Computed values

formula & space group & theory & E_form [eV per atom] \\
\hline
CrBa3O6 & R-3, #148 & r2SCAN & -2.40 \\
NiCoV6 & Pm-3, #200 & r2SCAN & -0.16 \\
BeCu2GeS4 & I-42m, #121 & r2SCAN & -0.59 \\
Mn23B6 & Fm-3m, #225 & r2SCAN & -0.15 \\